Crystal & Space group & Case & Theory & EA [eV] \\
\hline
In4AlP3Sb2 & I-4m2, #119 & (100)-oriented surface, film thickness 8.6 Å & r²SCAN & 3.84 \\